{"compound": "dimerized Ge(100)-(2×1) with one OH at the same end of every dimer in the row and one H at the opposite end", "system": "etch step (*Ge)2(*GeH)Ge(OH) + HBr(g) → (*Ge)2(*GeH)GeBr + H2O(g) (HBr replacing OH), reacting Ge with initial Ge–O 1.80 Å and Ge–Ge 2.44, 2.45, 2.52 Å, 1.80 Å bond cleaved, 1.28 nm² supercell", "method": "RPBE//r²SCAN+rVV10", "remark": "r2SCAN+rVV10 missed its lab check on barriers; a higher saddle may lie on the way; a proton is already shared or passed in the adsorbed state; the saddle covers only a later part of the step", "reaction barrier relative to the initial structure of the pathway [eV]": -0.01}
{"compound": "α-cristobalite SiO2(101) with 4.9 single silanols per nm²", "system": "reaction O-H* + W(NtBu)2(NMe2)2 → O-W(NtBu)(NHtBu)(NMe2)2* (addition across a double bond), 1.63 nm² cell", "method": "HSE06-D3(BJ)//r²SCAN+rVV10", "remark": "not checked against measurements", "intrinsic activation energy (adsorbed state to transition state) [eV]": 0.37, "energy of the activated complex with the isolated reactants taken as zero [eV]": -0.83, "reverse barrier [eV]": 0.66, "overall activation energy (maximum energy increase from any state to any later state) [eV]": 0.37}
{"compound": "amorphous Si3N4 with NH2 and NH surface densities of 4.3 and 4.3 nm⁻²", "system": "etch step (*N)2(*NH)Si(NH2) + HF(g) + NH3(g) → (*N)2SiF(NH2)···*NH2 + NH3(g) (HF adding across the Si-N back bond (to *NH), with NH3 as the proton's relay), Si site (starting bonds N 1.71, N 1.71, N 1.81, N 1.85 Å), cell area 1.16 nm²", "method": "RPBE//r²SCAN+rVV10", "remark": "r2SCAN+rVV10 missed its lab check on barriers; a higher saddle may lie on the way; a lower path may exist; its edge-sharing tetrahedra may be unusually reactive; one patch of a glass that a learned potential made; one site of one small amorphous model; other bonds change too; the saddle covers only a later part of the step; the surface is metastable, as it has a lower form", "barrier height ΔE‡ above the adsorbed pre-reaction complex [eV]": 1.03, "transition-state energy minus the sum of the isolated reactant energies [eV]": 0.34}
{"compound": "adsorbate-free GaN(10-10)", "system": "etch step PF3(g) → F (on 1 Ga) + PF2 (on 1 Ga and 1 N), with the surface's Ga-N formed, and Ga-N parted (PF3 breaking its P-F bond), in-plane cell area of 0.99 nm²", "method": "r²SCAN+rVV10", "remark": "not checked against measurements; the path starts from an adduct; the saddle covers only a later part of the step", "barrier height ΔE‡ above the adsorbed pre-reaction complex [eV]": 0.02, "transition-state energy minus the sum of the isolated reactant energies [eV]": -0.77, "overall activation energy (maximum energy increase from any state to any subsequent state) [eV]": 0.02}